At the r2SCAN meta-GGA level, K in solid solution in titanium trialuminide (TiAl<sub>3</sub>) (space group I4/mmm) (chemical potentials bounded by the elemental phases or spontaneous vacancy formation, competing compounds not considered) (remark: this method missed its lab check) shows an equilibrium activation energy for diffusion by the Al vacancy mechanism, relative to its most stable site (Ti-rich limit) of 2.86 eV and an equilibrium E<sub>a</sub> for Al-vacancy-assisted diffusion from the ground-state site, Al-rich of 4.62 eV.
According to r2SCAN+rVV10//rev-vdW-DF2, the reaction TaF5* + Si* → TaF4* + SiF* on Si-terminated TaSi2(10-12) precovered with 11.8 Si per nm² (1.53 nm² cell) (remark: the same calculation in rev-vdW-DF2 missed its lab check on clean surfaces' barriers; the surface itself rearranges; the barrier may be too low, as DFT didn't follow the whole path; DFT didn't follow the whole path) has an activation barrier from reactants adsorbed at infinite separation of 0.99 eV.
According to r2SCAN meta-GGA, Y on the Hf site next to a Li interstitial defect (Y<sub>Hf</sub>–Li<sub>i</sub>) in baddeleyite-type hafnium oxide (lowest-energy configuration for each charge state) (remark: not checked against measurements) has an algebraically smallest eigenvalue of P<sub>ij</sub>, the elastic dipole tensor, in the 0 charge state (positive if the crystal expands) of 7.3 eV, a second-largest principal component of the elastic dipole tensor for charge state 0 (positive if the defect expands the lattice) of 10.3 eV and an elastic dipole tensor, max. principal value (q = 0, > 0 for expansion) of 18.7 eV.
According to binary-encounter-Bethe (BEB) theory on Hartree-Fock orbitals with an ωB97M-V threshold, gaseous CoF(OH) (name: fluoro(hydroxo)cobalt) (remark: not checked against measurements; its ionization threshold is unsure) has a Maxwellian-averaged ionization rate coefficient at an electron temperature of 2 eV of 4.3e-17 m³/s, a Maxwellian-averaged ionization rate coefficient at an electron temperature of 3 eV of 4.8e-16 m³/s and a Maxwellian-averaged ionization rate coefficient at an electron temperature of 5 eV of 4.2e-15 m³/s.
At the binary-encounter-Bethe (BEB) theory on G0W0 levels//ωB97X-D3(BJ) level, gaseous SnH3Me (name: trihydrido(methyl)tin) (remark: this method missed its lab check) shows a total electron-impact ionization cross section at the peak of 8.69 Å².
According to r2SCAN meta-GGA, Ca on the Al site next to Zr on the Al site (Ca<sub>Al</sub>–Zr<sub>Al</sub>) in alpha-alumina (space group R-3c) (charge 0, atom: Zr with 6 O at 2.02 to 2.08 Å, part of the defect) has a Zr Bader charge q (ground state) of 2.64 e.
According to RPBE//rev-vdW-DF2, Ru(chd)(CO)3 adsorbed on Ru(10-15) (chd: 1,3-cyclohexadiene) (remark: the same calculation in rev-vdW-DF2 missed its lab check; some starts fell apart, so it may be short-lived) has an E<sub>ad</sub> (negative = bound) of -1.91 eV and a reaction energy to form it from solid ruthenium and gaseous CH<sub>4</sub>, H<sub>2</sub>O and H<sub>2</sub> of 11.08 eV.
At the r2SCAN+rVV10//rev-vdW-DF2 level, the reaction Rh(acac)(cod)* → Rh(cyclo[CH2CH2CHCHCH2CHCHCH])(acac)* + H* on Rh(211) precovered with 7.9 NH per nm² (1.78 nm² cell, acac: acetylacetonate, cod: 1,5-cyclooctadiene) (remark: the same calculation in rev-vdW-DF2 missed its lab check on clean surfaces' barriers; the surface itself rearranges; the clean surface was searched harder than the layer; the slab's lower magnetic state isn't used; it binds differently on the clean surface) shows a transition-state destabilisation relative to the clean surface, both energies referenced to the gas (positive = less stable) of 3.57 eV.
At the optB88-vdW on rev-vdW-DF2 geometries level, an ordered monolayer of the sulfonic acid C18H38O3S (R-SO3H → RSO3* + ½ H2, R = octadecyl) on bare (111)-oriented iridium surface (5.24 molecules/nm², 1 per cell) (remark: not checked against measurements; noisy by about 0.05 eV) shows a bare-surface work function Φ<sub>0</sub> of 5.77 eV.
According to B3LYP-D4/C-PCM, H3O⁺-assisted hydrolysis of AlCl2(H2O)–OAl(OH)2(H2O) (a cluster mimicking Al2O3) at the Al–O bond in water (reactants plus 3 explicit H2O, etchant conc. 1 M, hydrolysis route) (remark: this method missed its lab check; the metal has fewer neighbors than in many solids, so may react far more easily than its film; the metal may hold too few waters; ωB97M-V's barriers on metals are below measured ones; forms with a further bridge, which can be much lower, were left out) has a Gibbs free energy increase at 25 °C between the two points that define the ωB97M-V barrier of 28.7 kJ/mol.
At the harmonic transition-state theory on optB88-vdW//rev-vdW-DF2 level, the splitting of surface-bound SiBrCH3 into surface-bound SiCH3 and one bromine adatom on the silicon/titanium-terminated (131) face of C54 TiSi2 (a-axis shortest, c-axis longest) (remark: the same calculation in rev-vdW-DF2 missed its lab check on barriers) shows a log10 of the rate constant of the forward reaction in s⁻¹ at 200 °C of 11.8, a log10 of the rate constant of the forward reaction in s⁻¹ at 300 °C of 11.9, a log10 of the rate constant of the forward reaction in s⁻¹ at 400 °C of 11.9 and a log10 of the site-normalized backward rate constant in s⁻¹ at unit coverages, 300 °C of 3.2.
According to RPBE on r2SCAN geometries, Nb diffusion via vacancies in Al<sub>3</sub>Ni<sub>2</sub> (space group P-3m1) (Ni-substitutional, in a pair with V_Ni, rich limits at Δμ<sub>i</sub> = 0 or zero vacancy formation energy, whichever is reached first, without other compounds) (remark: the same calculation in r2SCAN missed its lab check; may not be converged with the cell's size; an upper bound; diffusion in real samples may be far faster) has a Q with thermal equilibrium vacancies (Ni-rich limit) of 2.73 eV and a Q with thermal equilibrium vacancies (Al-rich limit) of 1.24 eV.